When La2Pd2SbAs (P-6m2) is calculated with r²SCAN, the absolute value of the nuclear quadrupole coupling constant of antimony is 79.7 MHz, the maximum antimony nuclear quadrupole resonance (NQR) frequency is 23.9 MHz, the electric field gradient (EFG) V_zz at arsenic nuclei is -10.5 ×10²¹ V/m², the EFG asymmetry parameter η at the As site is 0.00, the absolute value of the nuclear quadrupole coupling constant of arsenic is 79.2 MHz and the maximum arsenic nuclear quadrupole resonance (NQR) frequency is 39.6 MHz.

When VPt₉Zn₂ (P4/mmm) is calculated with r²SCAN, the absolute value of the nuclear quadrupole coupling constant of zinc is 1.28 MHz and the maximum zinc nuclear quadrupole resonance (NQR) frequency is 0.384 MHz.

We ran r²SCAN+rVV10 on SrGa₂Te₄ (I4/m) and found that its absolute value of the nuclear quadrupole coupling constant of gallium is 0.471 MHz, its maximum gallium nuclear quadrupole resonance (NQR) frequency is 0.236 MHz, its electric field gradient (EFG) V_zz at tellurium nuclei is -34.5 ×10²¹ V/m² and its EFG asymmetry parameter η at the Te site is 0.27.

We ran r²SCAN+U on NaBa₃MoO₆ (C2/c) and found that its absolute value of the nuclear quadrupole coupling constant of molybdenum is 3.19 MHz and its maximum molybdenum nuclear quadrupole resonance (NQR) frequency is 0.952 MHz.